DFT results

TiGe₂O₆ [P3̄1m, trigonal] by WC → volume 9.6 Å³/atom
ScGaAl2N4 [Pm], at 8 GPa by HSE06 → computed smallest direct gap 4.600 eV
Co₂GaGe [Fm3̄m, cubic] by TM → volume 11.7 Å³/atom
HfFe5 [F-43m] by r²SCAN (remark: without LO-TO splitting) → top optical phonon 409 cm-1
LaOI (lanthanum oxyiodide) [P4/nmm, tetragonal] by r2SCAN+D3(BJ) (remark: doubtful: two programs disagree under rev-vdW-DF2) → lattice constant c 9.164 Å; vs measured: a = 4.14, c = 9.14 Å (PbFCl type)
ordered Zr₀.₅Ti₀.₅N [P4/mmm, tetragonal] by PBEsol → density of states within about 0.2 eV of the Fermi level 0.410 states/eV per atom, mean Fermi velocity 7.340 10⁵ m/s, Drude plasma energy (mean over directions) 7.834 eV, Drude plasma energy (in the basal plane) 7.808 eV, Drude plasma energy (along c) 7.885 eV, resistivity times mean free path, ρλ (mean over directions) 6.383 10⁻¹⁶ Ω m²
Hf₃VC₄ [Pm3̄m, cubic] by HSE06 (remark: doubtful: it includes the strain energy of another functional's geometry) → energy of formation -0.83 eV/atom
V₂CGe MAX phase by PBEsol → density of states within about 0.2 eV of the Fermi level 0.657 states/eV per atom
Cd₈S₆SeTe [R3m, rhombohedral] by PET-OMAD-S (machine-learned potential) → volume 26.2 Å³/atom
Y₃AgGa₂ [P4/mmm, tetragonal], lattice fixed to that of Sc₃AgGa₂ by rev-vdW-DF2 → density of states within about 0.2 eV of the Fermi level 0.676 states/eV per atom
YNi2B2C [I4/mmm], +1.2% biaxial strain in the (100) plane by TASK → computed band gap 0.00 eV; vs measured: unstrained YNi2B2C (I4/mmm): band gap 0 eV (a metal, no gap)
LaAg2Sn2 [I4/mmm] by SevenNet-l3i5 (machine-learned potential) → energy of formation -0.45 eV/atom